Compound	Space group	Functional	Result
Ba2ZnP2	Ibam	r2SCAN	optical dielectric constant calculated with r2SCAN 8.45
Ti2Cd	I4/mmm	PBE	calculated density 6.23 g/cc; decomposition energy (negative if stable) -35 meV per atom; cohesive energy of the solid 3.85 eV per atom; density of states at the Fermi level 0.67 per eV per atom